Computed values

| Compound | Symmetry | Theory | Remark | Result |
|---|---|---|---|---|
| Al2B4N5Sb | R3, No. 146 | PET-OMAD-S (machine-learned potential) | - | elastic constant C44 80.95 GPa; Poisson's ratio (Hill average) 0.240; longitudinal speed of sound in a polycrystal 9.003 km/s; transverse speed of sound in a polycrystal 5.263 km/s; elastic Debye temperature 814.0 K |
| YSi2NbO8 | I-4, No. 82 | PET-OMat-S+D3(BJ) (machine-learned potential) | - | elastic constant C44 78.68 GPa; Poisson's ratio (Hill average) 0.303; longitudinal speed of sound in a polycrystal 8.296 km/s; transverse speed of sound in a polycrystal 4.409 km/s; elastic Debye temperature 678.8 K |
| CoAlGe (cobalt aluminum germanide) | P4/nmm, No. 129 | PET-OMat-S (machine-learned potential) | - | elastic constant C44 54.85 GPa; Poisson's ratio (Hill average) 0.281; longitudinal speed of sound in a polycrystal 5.741 km/s; transverse speed of sound in a polycrystal 3.166 km/s; elastic Debye temperature 432.6 K |
| MgCd2O3 (magnesium cadmium oxide) | P-3m1, No. 164 | PET-OMAD-S (machine-learned potential) | - | elastic constant C44 54.45 GPa; Poisson's ratio (Hill average) 0.312; longitudinal speed of sound in a polycrystal 5.657 km/s; transverse speed of sound in a polycrystal 2.957 km/s; elastic Debye temperature 433.1 K |
| Ba2PtSe (barium platinum selenide) | P4/mmm, No. 123 | PET-MAD-S 1.6+D3(BJ) (machine-learned potential) | - | elastic constant C44 14.45 GPa; Poisson's ratio (Hill average) 0.269; longitudinal speed of sound in a polycrystal 3.277 km/s; transverse speed of sound in a polycrystal 1.842 km/s; elastic Debye temperature 188.5 K |
| Ta-W-Nb compound Ta2W2Nb | I4mm, No. 107 | PET-OMAD-S (machine-learned potential) | - | elastic constant C44 51.69 GPa; Poisson's ratio (Hill average) 0.381; longitudinal speed of sound in a polycrystal 4.146 km/s; transverse speed of sound in a polycrystal 1.821 km/s; elastic Debye temperature 239.2 K |
| TaNb2Pt3 | P4/mmm | MACE-MPA-0 (machine-learned potential) | - | elastic constant C44 129.4 GPa; Poisson's ratio (Hill average) 0.307; longitudinal speed of sound in a polycrystal 4.967 km/s; transverse speed of sound in a polycrystal 2.622 km/s; elastic Debye temperature 343.2 K |
| Ba2AgP (barium silver phosphide) | R3m, No. 160 | PET-OMat-S (machine-learned potential) | - | elastic constant C44 11.56 GPa; Poisson's ratio (Hill average) 0.261; longitudinal speed of sound in a polycrystal 2.949 km/s; transverse speed of sound in a polycrystal 1.677 km/s; elastic Debye temperature 162.8 K |
| AgIn3As2Te2 | P-4m2, No. 115 | PET-OMAD-S (machine-learned potential) | - | elastic constant C44 25.34 GPa; Poisson's ratio (Hill average) 0.326; longitudinal speed of sound in a polycrystal 3.501 km/s; transverse speed of sound in a polycrystal 1.777 km/s; elastic Debye temperature 189.6 K |
| MgHfIrRh | F-43m | LDA | - | elastic constant C44 100.7 GPa; Poisson's ratio (Hill average) 0.326; longitudinal speed of sound in a polycrystal 4.779 km/s; transverse speed of sound in a polycrystal 2.428 km/s; elastic Debye temperature 326.0 K |
| CsLaSSe | R3m, No. 160 | PET-OMat-S (machine-learned potential) | - | elastic constant C44 16.89 GPa; Poisson's ratio (Hill average) 0.264; longitudinal speed of sound in a polycrystal 3.544 km/s; transverse speed of sound in a polycrystal 2.006 km/s; elastic Debye temperature 203.2 K |
| Ti-Ir compound TiIr3 | P6_3/mmc, No. 194 | MACE-MPA-0 (machine-learned potential) | - | elastic constant C44 104.6 GPa; Poisson's ratio (Hill average) 0.306; longitudinal speed of sound in a polycrystal 5.237 km/s; transverse speed of sound in a polycrystal 2.771 km/s; elastic Debye temperature 378.5 K |
| GaAl5Sb3As3 | P3m1, No. 156 | PET-OMAD-S (machine-learned potential) | - | elastic constant C44 25.41 GPa; Poisson's ratio (Hill average) 0.279; Vickers hardness (empirical estimate) 4.394 GPa; longitudinal speed of sound in a polycrystal 4.728 km/s; transverse speed of sound in a polycrystal 2.618 km/s; elastic Debye temperature 293.5 K |
| Ag-Al compound Ag3Al5 | P-6m2, No. 187 | EAM (force field) | - | elastic constant C44 18.71 GPa; Poisson's ratio (Hill average) 0.368; longitudinal speed of sound in a polycrystal 4.983 km/s; transverse speed of sound in a polycrystal 2.274 km/s; elastic Debye temperature 297.5 K |
| BaCaBO3F | P-6 | SevenNet-l3i5 (machine-learned potential) | - | elastic constant C44 29.09 GPa; Poisson's ratio (Hill average) 0.324; longitudinal speed of sound in a polycrystal 5.181 km/s; transverse speed of sound in a polycrystal 2.642 km/s; elastic Debye temperature 354.1 K |
| In-Au-Sn compound In2Au2Sn | P-3m1, No. 164 | PBEsol | - | elastic constant C44 10.87 GPa; Drude plasma energy (mean over directions) 7.712 eV; Drude plasma energy (in the basal plane) 7.915 eV; Drude plasma energy (along c) 7.290 eV; resistivity times mean free path, ρλ (mean over directions) 9.761 10⁻¹⁶ Ω m²; resistivity times mean free path, ρλ (in the basal plane) 9.135 10⁻¹⁶ Ω m² |
| AlSiP | R3m | PET-OMAD-S (machine-learned potential) | - | elastic constant C44 37.88 GPa; Poisson's ratio (Hill average) 0.276; Vickers hardness (empirical estimate) 6.673 GPa; longitudinal speed of sound in a polycrystal 7.824 km/s; transverse speed of sound in a polycrystal 4.352 km/s; elastic Debye temperature 528.0 K |
| CdSn3S4 | P4/mmm | PET-OMat-S (machine-learned potential) | - | elastic constant C44 12.15 GPa; Poisson's ratio (Hill average) 0.312; longitudinal speed of sound in a polycrystal 4.095 km/s; transverse speed of sound in a polycrystal 2.140 km/s; elastic Debye temperature 247.0 K |
| Sr-Zn-Ag compound SrZn3Ag2 | P6/mmm, No. 191 | SevenNet-0 (machine-learned potential) | - | elastic constant C44 13.72 GPa; Poisson's ratio (Hill average) 0.373; longitudinal speed of sound in a polycrystal 3.325 km/s; transverse speed of sound in a polycrystal 1.498 km/s; elastic Debye temperature 183.7 K |
| Pd-Ag-Ga compound Pd2AgGa | I4/mmm, No. 139 | PET-OMat-S (machine-learned potential) | - | elastic constant C44 47.37 GPa; Poisson's ratio (Hill average) 0.430 |
| MgHg3SeTe3 | R3m | PET-MAD-S 1.6 (machine-learned potential) | - | elastic constant C44 10.28 GPa; Poisson's ratio (Hill average) 0.368; longitudinal speed of sound in a polycrystal 2.880 km/s; transverse speed of sound in a polycrystal 1.316 km/s; elastic Debye temperature 137.3 K |
| Ba4N2HCl | R-3m, No. 166 | PET-MAD-S 1.6 (machine-learned potential) | - | elastic constant C44 22.53 GPa; Poisson's ratio (Hill average) 0.263; longitudinal speed of sound in a polycrystal 3.658 km/s; transverse speed of sound in a polycrystal 2.074 km/s; elastic Debye temperature 232.0 K |
| Mg2Cd3STe4 | R3m, No. 160 | PET-OMAD-S (machine-learned potential) | - | elastic constant C44 11.09 GPa; Poisson's ratio (Hill average) 0.353; longitudinal speed of sound in a polycrystal 3.458 km/s; transverse speed of sound in a polycrystal 1.646 km/s; elastic Debye temperature 174.3 K |
| Rh-Ag-Sn compound Rh2AgSn | Fm-3m, No. 225 | PBEsol | - | elastic constant C44 98.31 GPa; Drude plasma energy (mean over directions) 4.945 eV; resistivity times mean free path, ρλ (mean over directions) 14.58 10⁻¹⁶ Ω m²; Poisson's ratio (Hill average) 0.352; longitudinal speed of sound in a polycrystal 4.892 km/s; transverse speed of sound in a polycrystal 2.337 km/s |
| BaIr2BAs | I4mm, No. 107 | PET-OMat-S (machine-learned potential) | - | elastic constant C44 32.67 GPa; Poisson's ratio (Hill average) 0.242; longitudinal speed of sound in a polycrystal 3.829 km/s; transverse speed of sound in a polycrystal 2.233 km/s; elastic Debye temperature 272.0 K |
| Ag3TaSSe3 | R3m, No. 160 | PET-OMat-S (machine-learned potential) | - | elastic constant C44 13.76 GPa; Poisson's ratio (Hill average) 0.293; longitudinal speed of sound in a polycrystal 2.567 km/s; transverse speed of sound in a polycrystal 1.389 km/s; elastic Debye temperature 148.2 K |
| La-Ag-Al compound La2AgAl7 | P4mm, No. 99 | PET-OMAD-S (machine-learned potential) | - | elastic constant C44 34.19 GPa; Poisson's ratio (Hill average) 0.306; longitudinal speed of sound in a polycrystal 4.938 km/s; transverse speed of sound in a polycrystal 2.609 km/s; elastic Debye temperature 317.2 K |
| BaCuSb (barium copper antimonide) | P-6m2, No. 187 | PET-OMAD-S (machine-learned potential) | - | elastic constant C44 22.64 GPa; Poisson's ratio (Hill average) 0.248; longitudinal speed of sound in a polycrystal 3.635 km/s; transverse speed of sound in a polycrystal 2.105 km/s; elastic Debye temperature 228.5 K |
| half-Heusler TaIrSn | - | PBEsol | - | elastic constant C44 86.64 GPa; Poisson's ratio (Hill average) 0.323; longitudinal speed of sound in a polycrystal 4.688 km/s; transverse speed of sound in a polycrystal 2.399 km/s; elastic Debye temperature 297.2 K |
| Ge3H12GaN | R3m, No. 160 | rVV10 | - | elastic constant C44 4.96 GPa |
| K2MgCdSb2 | P-4m2 | PET-OMAD-S (machine-learned potential) | - | elastic constant C44 11.10 GPa; Poisson's ratio (Hill average) 0.249; longitudinal speed of sound in a polycrystal 3.193 km/s; transverse speed of sound in a polycrystal 1.846 km/s; elastic Debye temperature 194.5 K |
| Ni-Au-Zn compound Ni2AuZn3 | P4/mmm, No. 123 | MACE-MPA-0 (machine-learned potential) | doubtful: it relaxed to a cell whose proportions differ from the given one's by over 8% | elastic constant C44 64.73 GPa; Poisson's ratio (Hill average) 0.374; longitudinal speed of sound in a polycrystal 4.070 km/s; transverse speed of sound in a polycrystal 1.823 km/s; elastic Debye temperature 257.3 K |